1. tantalum tungsten chromium phosphide TaWCr₂P₄ (space group Amm2): PET-OMat-S (machine-learned potential) bulk modulus B 198 GPa
2. GaSe, sheet, +2% biaxial strain in its plane: revPBE valence band maximum below the vacuum level 5.6 eV
3. zirconium titanium silicide ZrTiSi₂ (space group Pmmm), at 3 GPa: PBE calculated bandgap 0.0 eV
4. Bi2SeTe2, sheet: PBEsol (remark: doubtful) valence band maximum below the vacuum level 5.9 eV
5. potassium cadmium mercury chloride K₂CdHgCl₆ (space group P4/mmm): PBE lowest zone-centre optic mode frequency (negative when imaginary) -38.65 cm^-1
6. tantalum niobium iron carbide Ta₃NbFe₂C (space group Fd-3m): PBE enthalpy of formation -0.3 eV per atom
7. rutile HfO₂: PBEsol calculated bandgap 4.0 eV; vs experiment: HfO2 (phase not stated): band gap = 5.6 eV (approximate, gate dielectric)
8. Ti₃Pb intermetallic (space group P6₃/mmc): r2SCAN V/N 18 Å³ per atom
9. ZrSi₂O₆ (space group C222): HSE06@PBE calculated Eg^dir 7.007 eV
10. gallium sulfide GaS, 2D sheet: PBEsol valence band maximum below the vacuum level 6.3 eV
11. Fe₂CoNi intermetallic (space group P4/mmm): PBE N(E) within ~0.2 eV of EF 1.132 states/eV per atom, avg. Fermi velocity vF 2.430 10⁵ m/s, degree of spin polarisation around EF -74.87 %, highest spin magnetic moment among all atomic sites 2.658 μ_B
12. Zn3SeTe2 (space group P3m1), +2% biaxial strain in the (0001) plane: LDA calculated bandgap 0.5 eV